Computed values

Within HSE06 ΔSCF on r²SCAN+rVV10 geometries, a C atom (in C2H6ClO3Si; bonded to 3 H and Si) of the adsorbed product of the step O-SiMe2Cl* + O3 → O-SiMeCl(OOOMe)* (earlier: SiMe2Cl2 binds at O-H and loses Cl as HCl) on α-cristobalite SiO2 (101) with silanol number αOH = 4.9 nm⁻² (single silanols) (surface coverage 0.61 nm⁻²) (remark: not checked against measurements; the product may have lower forms) is found to have a core-level C 1s binding-energy shift (relative to C bonded to 3 H and Si in gaseous SiMe2Cl2) of -0.39 eV.
A C atom (in C2H6HfN; bonded to 3 H and N; one of 2 alike) of the adsorbed product of the step O-H* + (O)2Hf(NMe2)2* → (O)3Hf(NMe2)* + HNMe2 (earlier: Hf(NMe2)4 binds at O-H and loses NMe2 as HNMe2, then the grafted group loses NMe2 as HNMe2 to another O-H) on hydroxylated monoclinic HfO2(-111), with 2.3 terminal OH and 2.3 bridging OH per nm² (coverage 0.76 per nm²) was studied in r²SCAN ΔSCF on r²SCAN+rVV10 geometries (remark: not checked against measurements; the product may have lower forms), where its core-level C 1s binding-energy shift relative to C bonded to 3 H and N in gaseous Hf(NMe2)4, a mean over 8 such atoms equals -0.46 eV, its initial-state term of the C 1s BE shift, ref. C bonded to 3 H and N in gaseous Hf(NMe2)4 (average of 8 such atoms) equals 0.16 eV and its ΔEFS for C 1s relative to C bonded to 3 H and N in gaseous Hf(NMe2)4, mean of 8 such atoms equals -0.62 eV.